{"formula": "amorphous SiO2 with 4.1 OH/nm²", "case": "band of the Si-O stretch of OH bonded to Si (mixed with the Si-O stretch of O bonded to Ru and Si; the higher in wavenumber of 2 such; one mode per cell) at the reacting site after the step O-H* + O-Ru(EtCp)* → (O)2Ru* + EtCpH (earlier: Ru(EtCp)(dmpd) binds at O-H and loses dmpd as Hdmpd; dmpd = 2,4-dimethylpentadienyl), simulation cell of 1.5 nm²", "xc": "r2SCAN+rVV10", "remark": "not checked against measurements; one small patch, and a learned potential made the glass; the product may have lower forms", "infrared intensity I⊥ (per cell, field perpendicular to the surface plane) [km/mol]": 0.1}
{"formula": "(2×1) Si(001) with H termination everywhere else", "case": "band of the Ge-C stretch of CH3 bonded to Ge (one mode per cell) at the reacting site after the step SiH3CH3(g) → SiH3* + CH3* (at the two atoms of one dimer (bare Ge and bare Ge)), simulation cell of 2.4 nm²", "xc": "DFT (PBEsol)", "remark": "not checked against measurements; the product may have lower forms; rough, from few k-points", "infrared band strength per cell, summed over the two in-plane axes [km/mol]": 5.4}